Simulation summary

Pt2Au (C2/c)
functional: PET-OMat-S (machine-learned potential)
formation energy per atom: 0.06 eV per atom

Cd6S5Se (Cm)
functional: MACE-MPA-0 (machine-learned potential)
formation energy per atom: -0.65 eV per atom

ordered Sn0.5Ge0.5Si4Pb (Cm)
functional: MACE-MPA-0 (machine-learned potential)
formation energy per atom: 0.22 eV per atom

ordered NiSe0.5Te0.5 (P4mm), ultrathin sheet, 1-layer-thick film
functional: LDA
formation energy per atom: -0.11 eV per atom